First-principles data

| Compound | Symmetry | System | Functional | Remark | Result |
|---|---|---|---|---|---|
| trigonal CoNiCu2 | P3m1 | - | r²SCAN | doubtful: it includes the strain energy of another functional's geometry | ΔEf 0.03 eV atom⁻¹ |
| SnSTe | - | sheet, lattice fixed to that of WSTe | GGA-PBE | - | average nearest-neighbour interatomic distance 2.644 Å; thickness t measured between outermost atomic centres 7.565 Å; avg. NN distance at the Sn site (6 neighbors) 2.982 Å |
| Hf2TiIrSi4 | Pm | -1.5% uniaxial strain along [010] | GGA-PBEsol | - | mean density of states in a window of roughly ±0.2 eV centred on EF 0.426 states/eV per atom; total energy per atom referenced to zero strain 1.778 meV atom⁻¹; uniaxial stress (tension positive) -2.292 GPa |
| cubic ordered Sn0.625Si0.375 | P-43m | - | r²SCAN | - | empirically estimated Vickers hardness 5.471 GPa; longitudinal sound speed in the polycrystalline material 4.663 km s⁻¹; polycrystalline transverse sound velocity 2.738 km s⁻¹; elastic Debye temperature θD 293.8 K |
| tetragonal IrCoAl2 | P4/mmm | +2.4% axial strain along [100] at fixed cross-section | GGA-PBE | - | mean density of states in a window of roughly ±0.2 eV centred on EF 0.277 states/eV per atom; Fermi velocity averaged over the Fermi surface 4.554 10⁵ m/s; spin polarization around the Fermi energy 24.76 %; largest single-site spin moment (m_max) 0.335 μ_B |
| trigonal ZnGe2HfO5 | P3m1 | - | LDA | - | theoretical lowest direct band-gap energy E_dir 0.411 eV |
| orthorhombic VWC | Pmn21 | - | RPBE | - | mean density of states in a window of roughly ±0.2 eV centred on EF 0.538 states/eV per atom |
| trigonal Fe2PI | P3m1 | lattice fixed to that of Mn2PI | LDA | - | theoretical Eg 0.00 eV |
| orthorhombic Ca2BiTaO6 | Pmm2 | - | mBJ | doubtful | harmonic average of the effective mass of holes over crystal directions 1.287 m0 |
| hexagonal SbBN2 | P-6m2 | - | LDA | - | mean density of states in a window of roughly ±0.2 eV centred on EF 0.399 states/eV per atom; Fermi velocity averaged over the Fermi surface 3.778 10⁵ m/s |
| tetragonal PbAl2ZrO6 | I-42m | - | GGA-PBEsol | - | harmonic average of the effective mass of holes over crystal directions 0.734 m0 |
| trigonal MoSi3C4 | P3m1 | - | PET-OMat-S (machine-learned potential) | - | volume 11.1 Å3/atom |